formula; space group; case; functional; result
La2Au2Ga; P4/mbm, tetragonal; lutetium-for-lanthanum substitution (Lu_La), site fraction 1/12; HSE06; electronic density of states near the Fermi level (within about 0.4 eV) 0.573 states/eV per atom
Ag4Cu2Ni3; Cm, monoclinic; -; r2SCAN; "density ρ 9.875 g/cc; average nearest-neighbor distance 2.524 Å; lattice constant a 9.640 Å; b-axis length 2.801 Å; lattice constant c 9.759 Å; interaxial angle β in the conventional cell 110.3 degrees"
Hf2Ta3VC6; C2/m, monoclinic; -; r2SCAN; electronic density of states near the Fermi level (within about 0.4 eV) 0.307 states/eV per atom
Ti3Ni13; P-6m2, hexagonal; -; MEAM (force field); "isotropic shear modulus μ (Hill approximation) 76.26 GPa; Hill-averaged Young's modulus 197.5 GPa; elastic tensor component C11 258.6 GPa; elastic tensor component C12 111.8 GPa; elastic tensor component C13 105.1 GPa; elastic tensor component C33 285.7 GPa"
WPt3Cu2; P4/mmm; -; r2SCAN; electronic density of states near the Fermi level (within about 0.2 eV) 0.546 states/eV per atom
HfZrCoAs(001); P21/m, monoclinic; 14.0 Å slab; PET-OMat-S (machine-learned potential); E_surf 1.43 J m-2
Mn2Fe3Al3; Immm, orthorhombic; -; PBEsol; E_form -0.30 eV per atom
TaW4(100); I4/m, tetragonal; 14.2 Å slab; PBEsol; work function Φ 4.47 eV